Task: estimate the r²SCAN result for ThU2Sb2As3 (P4/nmm) (remark: the magnetic order is undecided).
Answer: net magnetic moment μ 0.09 μB per atom